Calculated properties

PBEsol predicts that orthorhombic tridymite (silica) (space group C222_1) (uniaxial [010] strain of +4.5%) has a maximum first-shell Si–neighbour separation r_max of 1.622 angstrom and a mean strain normal to the load axis of -0.881 %.
optB88-vdW predicts that SrBa2F6 (space group P-3m1) (shear strain of +1.12% between the [0001] and [11-20] directions) has an effective mass of electrons of 0.48 m_e.
PBE+D3 gives BiSb3S6 (space group Cm) a computed smallest direct gap of 0.311 eV.
r2SCAN predicts that K2SeBr6 (space group Fm-3m) (-1% uniaxial strain along [111]) (remark: doubtful) has a hole effective mass mh* harmonically averaged over directions of 1.065 m_e.
PBE gives InGaPAs (space group Cm) (+3% equibiaxial strain in (001)) an E(ε) − E(0) of 14.22 meV/atom and an avg. in-plane stress (+ = tension) of 2.950 GPa.
PBEsol predicts that cubic strontium titanate (uniaxial [001] strain of -1%) has a density ρ of 5.180 g cm⁻³, an average distance from each atom to its closest neighbor of 2.101 angstrom, a shortest Sr–neighbor distance in the first coordination shell of 2.744 angstrom, a maximum first-shell Sr–neighbour separation r_max of 2.761 angstrom and a mean strain normal to the load axis of 0.239 %. When unstrained SrTiO3 (Pm-3m) is measured, the density is 5.123 g/cm³ (298 K).
r2SCAN predicts that Hf2Ag (space group I4/mmm) has a mean atomic volume of 20.5 A^3/atom.
HSE06 predicts that a sheet of WMoS4 (+3% uniaxial strain in its plane, at right angles to a shortest lattice vector) has an ionization energy of 6.26 eV.
r2SCAN gives tetragonal BiOI (space group P4/nmm) a computed bandgap energy of 1.97 eV. When it is measured, the band gap is 1.89 eV (matlockite (PbFCl type), single crystal, indirect).
MS2 predicts that TaNb2C3 (space group P-3m1) has a computed bandgap energy of 0.00 eV.
PBEsol predicts that TiNb3Rh6Al2 (space group P-3m1) has a density of electronic states g(E) within roughly 0.4 eV on either side of the Fermi level of 0.799 states/eV per atom.
PBEsol predicts that TaCrCN (space group P3m1) has a formation energy per atom of -0.47 eV atom⁻¹.
r2SCAN predicts that Au3Ga (space group Pm-3m) has a density of electronic states g(E) within roughly 0.2 eV on either side of the Fermi level of 0.344 states/eV per atom and an average Fermi velocity of 9.957 10⁵ m/s.
PET-OMAD-S (machine-learned potential) predicts that Ti3Nb2CN4 (space group R3m) has a lowest zone-centre optic mode frequency (negative when imaginary) of 112.1 1/cm.
r²SCAN+D3(BJ) gives ordered WS0.5Se1.5 (space group Pmm2) a density ρ of 8.849 g cm⁻³, an average distance from each atom to its closest neighbor of 2.487 angstrom, an a-axis lattice constant of 3.266 angstrom, a unit-cell edge length b of 12.94 angstrom and a unit-cell parameter c of 5.654 angstrom.
LDA gives clausthalite (lead selenide) (+1.6% [110] uniaxial strain, lateral dimensions fixed) an E(ε) − E(0) of 1.977 meV/atom and an applied uniaxial stress (σ > 0 for tension) of 1.500 GPa.